First-principles data

According to transition-state theory on HSE06-D3(BJ)//r²SCAN+rVV10 with a ωB97M-V cluster correction, the etch step (*O)SiCl3 + Cl2(g) → *OCl + SiCl4(g) (Cl2 breaking the last Si-O back bond; once the site has reacted with 2 HCl) on OH-terminated SiO2(101) (α-cristobalite, single silanols, 4.9 OH nm⁻²) (lateral cell size: 1.63 nm²) (remark: r2SCAN+rVV10 missed its lab check on barriers; a lower path may exist) has a log10 of the forward rate per vacant site (s⁻¹) from the gas at a reactant partial pressure of 1 Torr and 25 °C of -51.4, a log10 of the forward rate per vacant site (s⁻¹) from the gas at a reactant partial pressure of 1 Torr and 250 °C of -28.5, a log10 of the forward rate per vacant site (s⁻¹) from the gas at a reactant partial pressure of 1 Torr and 600 °C of -16.2, a log10(k/s⁻¹) for barrier crossing from the adsorbed state at 25 °C of -46.0, a log10(k/s⁻¹) for barrier crossing from the adsorbed state at 250 °C of -21.5 and a log10(k/s⁻¹) for barrier crossing from the adsorbed state at 600 °C of -8.4.

At the r²SCAN+rVV10 with PBEsol's Born charges and ε∞ level, the 8-formula-unit SrHfO3 perovskite supercell with 4 Sn substituted for Hf (monodomain at 0 K and constant strain, one unstressed quasi-random configuration, SG P-1, pseudocubic lattice parameters a ≤ b ≤ c) (remark: this method missed its lab check) shows a lowest principal static dielectric constant of 18.8, an intermediate principal component of the diagonalized static dielectric tensor of 20.3 and a largest eigenvalue of the static dielectric tensor of 22.2.

According to ωB97X-D3(BJ), the gas-phase protolysis NiClF + HF → NiF2 + HCl has a ΔS of reaction at 1 bar and 298 K of -5.1 J/(mol K) and a zero-point energy difference (products minus reactants) of -4.4 kJ/mol.

According to harmonic transition-state theory on RPBE//rev-vdW-DF2, the reaction IrO(Cp)* → Ir(Cp)* + O* on Ir(100) (remark: an adsorbate's ring lies on the surface, and has nearly left its metal) has a log10 of the forward rate constant in s⁻¹ at 200 °C of 3.9, a log10 of the forward rate constant in s⁻¹ at 300 °C of 5.4 and a log10 of the forward rate constant in s⁻¹ at 400 °C of 6.5.

According to rev-vdW-DF2//r²SCAN+rVV10, the etch step *GaF + *NH + HF(g) + HF(g) → *GaF-F + *NH-H + HF(g) (HF splitting its H-F bond over GaF and NH, with a second HF as the proton's relay) on GaN(10-10) with all outermost Ga and N atoms singly capped by F and H respectively (lateral cell size: 0.99 nm²) (remark: not checked against measurements; a better way to the gas may need less) has an E_des of the gaseous product of 0.46 eV.

At the transition-state theory on ωB97M-V//r²SCAN+rVV10 level, the reaction SiCl2(g) + CH3* → CH2(SiHCl2)* (insertion in a surface bond) at a surface Si atom on 3C-SiC(001)-2×1 with H on all other surface sites (H* on an Si next to the site, 1.52 nm² cell) (remark: not checked against measurements) shows a log10 of the rate in s⁻¹ per unoccupied site for gas-phase reactant at 1 Torr crossing the barrier at 1100 °C of -4.9, a log10 of the rate in s⁻¹ per unoccupied site for gas-phase reactant at 1 Torr crossing the barrier at 1350 °C of -3.7, a log10 of the rate in s⁻¹ per unoccupied site for gas-phase reactant at 1 Torr crossing the barrier at 1600 °C of -2.9 and a log10(k/s⁻¹) from the adsorbed state at 1100 °C of 4.7.

At the HSE06 level, near-interfacial aluminum vacancy in the Al2O3/Al0.25Ga0.75N(0001) system (6.0 Å inside Al0.25Ga0.75N from its Ga-polar (0001) interface with Al2O3 (interface 1), bonded to 4 N) (remark: one site in one model; a metastable level; a broken-symmetry spin state; this method missed its lab check) shows an optical (vertical) defect level for charge +1 → 0, referenced to the valence band edge of Al0.25Ga0.75N of 1.30 eV, an E_relax after vertical transition (+1 → 0) of 0.40 eV, an optical (vertical) defect level for charge 0 → +1, referenced to the valence band edge of Al0.25Ga0.75N of 0.52 eV, an E_relax after vertical transition (0 → +1) of 0.39 eV and a ΔQ = (Σ m_i ΔR_i²)^½ between charge states +1 and 0 of 1.5 amu^½ Å.

At the HSE06 level, tungsten at an interstitial site in rhombohedral lanthanum aluminium oxide (R-3c) (remark: a lower state may be missing; spin-orbit coupling matters here, and is left out; less sure for a partly filled d or f shell; r2SCAN misplaces the host's 4f levels; the host's gap may be too narrow; this method missed its lab check) shows a (+1/+2) level relative to the valence band maximum of 3.61 eV, a (+1/+2) level's depth below the conduction band minimum of 1.87 eV, a (0/+1) level relative to the valence band maximum of 4.24 eV, a (0/+1) level's depth below the conduction band minimum of 1.24 eV, a (-1/0) level relative to the valence band maximum of 4.69 eV and a (-1/0) level's depth below the conduction band minimum of 0.79 eV.

At the HSE06 ΔSCF on r²SCAN geometries level, a defect pair of gallium at the zirconium position and lanthanum at the zirconium position in monoclinic zirconium(IV) oxide (charge -2, atom: Ga with 6 O at 1.89 to 2.18 Å, part of the defect) (remark: such values missed their lab check, which had only other elements) shows a Ga 2p binding energy minus that of gallium substituting for zirconium in charge state -1 of -0.32 eV.

At the HSE06 level, an O vacancy near the interface of Al2O3/SiO2 on the Si(001) substrate (interface 4 between the lower (001) face of Si and amorphous SiO2, 2.6 Å into the SiO2, 2 Si nearest neighbours) (remark: one site in one model; one charge is only metastable; the defect moves or rebonds away from this site; this method missed its lab check; includes rebonding) shows a ΔQ = (Σ m_i ΔR_i²)^½ between charge states +2 and 0 of 13.9 amu^½ Å.

At the optB88-vdW//rev-vdW-DF2 level, the reaction cyclo[CH2CHCHCH2CHCHCHCH]* → cyclo[CCH2CHCHCHCHCH2CH]* + H* on Al/Cu-terminated θ-CuAl2(101) (remark: the same calculation in rev-vdW-DF2 missed its lab check; the surface itself rearranges) shows an E_a from the adsorbed reactant of 1.17 eV.

According to HSE06 on r²SCAN geometries, a Zn atom (bonded to 3 O; to 4 O without the defect; 1.63 Å from the defect) at an O vacancy (charge 0; the missing O was bonded to 1 In, 1 Ga and 2 Zn; nearest metals Ga at 1.4 Å, Zn at 1.6 Å, Zn at 1.7 Å, In at 2.7 Å and Zn at 3.3 Å) in amorphous In-Ga-Zn oxide (In:Ga:Zn = 5:1:6) (remark: such values missed their lab check; a learned potential made the glass) has a C_Q(⁶⁷Zn) of 18.6 MHz.

At the r2SCAN level, RhAl (CsCl prototype), Σ5 (310)[001] symmetric tilt GB, Sn on Al site (most compressed Al substitutional site, solute coverage 1/0.84 nm⁻²) (remark: not checked against measurements) shows an energy of the segregated solute minus that of the solute on a substitutional site in bulk RhAl of -0.43 eV.

At the r²SCAN+rVV10 level, the band of the twist of CH2 bonded to two C (mixed with the rock of CH3 bonded to C; bend of CH bonded to two C and Ru; one mode per cell) at the reacting site after the step N-H* + Ru(EtCp)(dmpd) → N-Ru(EtCp)* + Hdmpd (dmpd = 2,4-dimethylpentadienyl) on NH2/NH-terminated β-Si3N4(0001) (6.0 NH2 nm⁻², 6.0 NH nm⁻²) (slab model with a cell area of 1.5 nm²) (remark: such values missed their lab check in r2SCAN+rVV10; the product may have lower forms) shows a harmonic wavenumber of 1282 1/cm and an ω_harm (D in place of H) of 978 1/cm.

At the PBEsol at r²SCAN's lattice level, B on Ga's site next to interstitial H in zinc-blende GaAs (F-43m) (charge -1, C3v symmetry, local vibrational mode: the 3rd highest of 4, 2-fold degenerate) shows an ω_harm (64-site cell, 1 k-point) of 539 1/cm.

According to r2SCAN, a defect pair of titanium at the zinc position and a zinc-site vacancy in zinc-blende ZnS (F-43m) (at the global minimum of its migration energy profile) (remark: a rival form or path lies close; not checked against measurements) has a lowest principal value of the force dipole tensor at defect charge q = 0 (positive when it dilates the crystal) of -0.8 eV, an intermediate eigenvalue of the elastic dipole tensor in charge state 0 (positive for lattice expansion) of -0.7 eV and a largest principal value of the elastic dipole tensor in charge state 0 (positive for lattice expansion) of -0.4 eV.